Calculated properties

orthorhombic PtIrO4 (space group Pmmm), -1.5% biaxial strain in the (001) plane by MACE-MPA-0 (machine-learned potential) => volume 11.0 Å³ per atom
hexagonal Ca3SiTe (space group P-6m2) by PET-OMat-S (machine-learned potential) => volume 30.5 Å³ per atom
Re2O4Cl5 (space group P1), +1.5% biaxial strain in the (001) plane, other dimensions held by HSE06@PBE => largest spin moment on one atom 0.679 μB
orthorhombic PbZnCu2S4 (space group Pmn2_1) by r²SCAN+D3(BJ) => density of states within about 0.4 eV of the Fermi level 0.375 states/eV per atom
beta′-RuTa by PBEsol => bulk modulus 273 GPa
orthorhombic Zr2LaKO6 (space group Pmm2) by optB86b-vdW => calculated smallest direct gap 3.567 eV
tetragonal InAgSr2O4 (space group P4/mmm) by AM05 => volume 17.8 Å³ per atom
tetragonal ordered Hf0.25Zr0.5Ti0.25O2 (space group P-4m2) by PBE (remark: doubtful: it includes the strain energy of another functional's geometry) => energy of formation -3.28 eV per atom